## copper substituted for silicon at the coincidence interface between silicon-terminated CoSi2(111) and nitrogen-terminated WC-structured TaN(0001), substituting on the most compressed Si site, one solute atom per 0.86 nm², matched at 7:12 surface cells, rotated by 10.9°, TaN strained by -2.2% and -2.2%
r²SCAN results
remark: not checked against measurements; an idealized interface, with no sites tried inside the TaN; a lower structure may exist; the clean interface may be only metastable
segregation energy E_seg (zero: solute substituting in bulk CoSi2, negative: bound): -0.03 eV

## adsorbate-free Ta(110), Al atom (in C2H5Al; bonded to 2 C, and to 2 Ta of the surface) of reacted AlMe3 (split into C2H5Al (on Ta), H (on Ta) and CH3 (on Ta)), surface concentration Γ = 0.81 nm⁻²
PBEsol ΔSCF on r2SCAN+rVV10 geometries results
remark: not checked against measurements; other products may be lower
core-level Al 2p3/2 binding-energy shift (relative to Al bonded to 3 C in gaseous AlMe3, after adding the adsorbate-free surface's work function): -2.02 eV

## amorphous In2O3, In atom (bonded to 6 O at 2.12 to 2.31 Å), defect-free, quenched sample 7
r2SCAN with semicore states results
remark: such values missed their lab check, which had only other elements; a learned potential made the glass
¹¹⁵In nuclear quadrupole coupling constant (C_Q): 143 MHz

## amorphous Co2Si (a-Co2Si), melt-quenched, collinear FM start, phonons neglected, parallel-resistor sum over the spin channels
LDA + Kubo-Greenwood on PBEsol geometries results
remark: the same calculation in PBEsol missed its lab check on glasses; spin mixing could raise it; a learned potential made the glass
electrical resistivity in the T → 0 limit: 152 μΩ·cm

## the aqueous oxidation of the Si-Ge bond of SiH2(OH)-GeH3 (a cluster model of SiGe) by ClO⁻, 3 further explicit waters, etchant at 1 mol/L, an alternative to the lowest path found, multistep oxidation
ωB97M-V/SMD//B3LYP-D4 results
remark: this method missed its lab check; only the oxidant's O transfer was searched, and its Cl transfer may be much faster; ωB97M-V's barriers for Ge and SiGe are far above those from measured etch rates
Δ‡G at 25 °C (greatest increase from the reactants or any preceding local minimum): 41.6 kJ/mol

## 4-atom Mn cluster on TiN(111) capped by 1 ML F occupying the N sites of the following layer, lowest in energy among the heaped or upright isomers
r2SCAN+rVV10 results
remark: an idealized termination
shortest Mn-Mn distance in the cluster: 2.58 angstrom
distance to the nearest surface F atom: 2.11 angstrom
sum of the Bader charges of the cluster atoms: 0.99 e
net spin magnetization of the cluster by Hirshfeld partitioning: 8.9 μ_B
cluster adhesion energy referenced to the unrelaxed gas-phase cluster in its supported shape (positive means bound): 1.20 eV

## amorphous InZnO_x (In/Zn = 1/5), O atom (bonded to 4 Zn; 3.33 Å from the defect) at an O vacancy (charge +2; the missing O was bonded to 1 In and 3 Zn; nearest metals Zn at 2.2 Å, In at 2.3 Å, Zn at 2.3 Å, Zn at 2.5 Å and Zn at 3.3 Å)
r²SCAN results
remark: not checked against measurements; a learned potential made the glass; without the cell's charged background, about 0.2 eV higher per unit of positive charge; with the core hole its sign may differ
initial-state O 1s core-level binding energy shift relative to the O average in the defect-free film: 0.16 eV
initial-state O 1s core-level binding energy shift relative to the same atom in the defect-free structure: 0.14 eV

## intermediate complex in the ligand exchange Mo(CH3)2Cl2 + Al(CH3)3 → Mo(CH3)3Cl + Al(CH3)2Cl in the gas phase, multiplicity = 3, bonds present: both old and new
ωB97X-D3(BJ) results
entropy change from the isolated reactants at 298 K and 1 bar: -196.9 J/(mol K)
length of the additional Mo-Al bond between the two reactants: 2.82 angstrom
Mayer bond order of the additional Mo–Al bond between the two reactants: 0.15
Hirshfeld fragment charge (first reactant): -0.04 e
total spin population on the atoms of the first reactant: 1.92

## rutile TiO2 with 1 Mg for Ti and 1 O vacancy in 8 formula units, lowest arrangement found, (110) film clamped to the lattice of IrO2, space group P1, the ideal rutile cell's axes a ≤ b
LDA results
remark: not checked against measurements; for one orientation of the dopants; the film keeps a shear from its dopants' order
a: 4.454 angstrom
b: 4.456 angstrom
cell parameter along the c axis: 3.140 angstrom

## CaTiO3-based perovskite alloy with 1 Nd on the Ca sublattice and 1 Al on the Ti sublattice per 8 formula units, one SQS realization, zero-stress geometry, s.g. P1, a ≤ b ≤ c in pseudocubic notation
PBEsol on r2SCAN+rVV10 geometries results
remark: not checked against measurements
average calcium Born charge along a: 2.46 e
mean Born charge of calcium in the b direction: 2.47 e
mean Z*_cc(Ca): 2.53 e
average neodymium Born charge along a: 3.87 e
mean Born charge of neodymium in the b direction: 4.17 e
mean Z*_cc(Nd): 3.78 e

## TS of the ligand exchange SiCl(CH3)3(g) + GeH4(g) → SiH(CH3)3(g) + GeH3Cl(g), singlet reaction channel
ωB97X-D3(BJ) results
bond-breaking Si···Cl distance: 2.68 angstrom
Mayer bond order (MBO) of the Si–Cl bond being broken: 0.38
bond-breaking Ge···H distance: 1.65 angstrom
Mayer bond order (MBO) of the Ge–H bond being broken: 0.48
Si-H distance (forming bond): 1.64 angstrom
Mayer bond index for the forming Si-H bond: 0.44

## SiO2/Si0.75Ge0.25(001) strained to Si, Si dangling bond (backed by two Si and one Ge, a centre of the Pb family) near the interface, 0.9 Å into the Si0.75Ge0.25 from interface 1, total charge 0, reaction: Si• + H2S → Si-SH + H
HSE results
remark: one path at one site in one model; the bonds that change differ from those named; the released atom ends up bonded, not free; an end point may not be fully relaxed; not checked against measurements
energy barrier from the initial state to the transition state: 0.42 eV
activation energy for the reverse reaction, E_a,r: 0.84 eV
reaction energy ΔE_r (E_FS − E_IS): -0.42 eV

## amorphous phase of In-Ga-Zn-O with 1:3:2 cation stoichiometry, O atom (bonded to 2 Ga and 1 Zn; 2.80 Å from the defect) at interstitial H (charge +1; as a hydroxyl; nearest metals Ga at 2.3 Å, Zn at 2.4 Å, Zn at 2.4 Å, Ga at 2.7 Å and Zn at 2.7 Å)
r²SCAN results
remark: not checked against measurements; a learned potential made the glass; without the cell's charged background, about 0.2 eV higher per unit of positive charge; with the core hole its sign may differ
initial-state O 1s core-level binding energy shift relative to the O average in the defect-free film: 0.04 eV
initial-state O 1s core-level binding energy shift relative to the same atom in the defect-free structure: 0.04 eV

## amorphous SiO2 with an orthorhombic Hf0.5Zr0.5O2(100) overlayer, Si atom (bonded to 4 O at 1.58 to 1.69 Å; 3.2 Å from the defect's centre; 1.0 Å into the amorphous SiO2 from the interface) at an O vacancy with added Cl (charge +3; 0.5 Å into the amorphous SiO2 from the interface) in a stack
PBEsol ΔSCF on HSE06 geometries results
remark: atoms' shifts narrowly missed their lab check; one small model of the interface; the alloy is an ordered stand-in; the frozen core made Si's shifts 12% too large in test molecules
Si 2p binding energy shift relative to the average inside the defect-free amorphous SiO2: 0.92 eV
Si 2p core-level shift in the initial-state approximation, relative to the average for atoms inside the amorphous SiO2 in the absence of the defect: 1.44 eV
final-state shift ΔE_FS(Si 2p) vs. the mean line inside a-SiO2 without the defect: -0.52 eV

## carbon (#227), C_i, charge -1, D2 but nearly D2d symmetry, local vibrational mode: the highest of 2, mainly a stretch of C-C
r²SCAN results
KE(defect C)/KE(mode): 0.52
fractional contribution to the mode kinetic energy from one C neighbor 1.29 Å from the defect's C: 0.46
angle between ⟨100⟩ and the displacement of the defect C atom: 2 °

## a-AlF3, reaction Al(CO)* + CO(g) → Al(CO)2* at a top Al atom (originally bonded to 5 F), surface area of 1.39 nm² per cell
rev-vdW-DF2//r2SCAN+rVV10 results
remark: not checked against measurements; a state may be metastable; one site of one small amorphous model
reaction energy of ligand uptake: 0.23 eV